{"formula": "parallel-stacked bilayer H-MoTe2 (AbA BcB)", "case": "sites lettered from the bottom, anions in capitals, doped by two symmetric gates, carriers at 300 K, atoms held fixed", "xc": "rev-vdW-DF2 with spin-orbit coupling", "remark": "not checked against measurements", "layer-resolved hole fraction (layer 1 from the bottom, nh = 3×10¹³ cm⁻²)": 0.39, "layer-resolved hole fraction (layer 2 from the bottom, nh = 3×10¹³ cm⁻²)": 0.61, "layer-resolved hole fraction (layer 1 from the bottom, nh = 1×10¹³ cm⁻²)": 0.27, "layer-resolved hole fraction (layer 2 from the bottom, nh = 1×10¹³ cm⁻²)": 0.73, "layer-resolved hole fraction (layer 1 from the bottom, nh = 0.3×10¹³ cm⁻²)": 0.17, "layer-resolved hole fraction (layer 2 from the bottom, nh = 0.3×10¹³ cm⁻²)": 0.83}